[DFT-LDA] CuZnGaSe₃ [Cm], (010) surface, film 5.9 angstroms in thickness (remark: doubtful: it includes the strain energy of another functional's geometry): surface energy = 0.6 J/m²